Simulation summary

PtC6N4H12Cl2 in #2 was studied in r²SCAN+rVV10, where its calculated band gap equals 3.08 eV. Within r²SCAN+rVV10, HfPS in Immm is found to have a mass per unit volume of 7.64 g/cm3, an energy relative to the most stable decomposition products of -35 meV per atom, a cohesion energy of 5.90 eV atom⁻¹ and a DOS at EF of 0.14 per eV per atom. La6Ir3Pt in #11 was studied in r2SCAN, where its calculated band gap equals 0.00 eV. Within r²SCAN+rVV10, La3YO6 in #206 is found to have a mass per unit volume of 5.75 g/cm3, an energy relative to the most stable decomposition products of 38 meV per atom and a cohesion energy of 7.16 eV atom⁻¹. Sc4Te2Se in #166 was studied in r2SCAN, where its elongation of the equilibrium crystal habit equals 1.18, its equilibrium crystal shape (ECS) flatness equals 1, its weighted surface energy γ̄ (Wulff shape) equals 0.362 J/m2, its formation energy of a 5 nm nanoparticle equals -1.101 eV atom⁻¹ and its equilibrium morphology sphericity equals 0.80. the (411) Sc4As3 surface in #220 was studied in r2SCAN, where its surface energy γ equals 1.17 J/m2. Within r2SCAN, La24HfTi11O60 in #6 is found to have a magnetic moment of 0.00 μB per atom. Fe4Ni5 in #139 was studied in r2SCAN, where its modulus of rigidity equals 84 GPa and its E equals 220 GPa. Within r²SCAN+rVV10, RbGaSe3 in P21/c is found to have an elongation of the equilibrium crystal habit of 2.47, an equilibrium crystal shape (ECS) flatness of 1.11, a Wulff area fraction of the main facet family of 44 %, a weighted surface energy γ̄ (Wulff shape) of 0.24 J/m2, a formation energy of a 5 nm nanoparticle of -0.822 eV atom⁻¹ and an equilibrium morphology sphericity of 0.822. Y2Ir in #62 was studied in r2SCAN, where its modulus of rigidity equals 17 GPa and its E equals 48 GPa. Within r²SCAN+rVV10, Ca2Pd2Ga in #15 is found to have an E_f of -0.79 eV atom⁻¹. Within r²SCAN+rVV10, Sc3Sb2S in #164 is found to have an E_surf for the lowest-energy termination of the most easily formed face of 0.69 J/m2 and a Φ (lowest-energy face, lowest-energy termination) of 3.73 eV.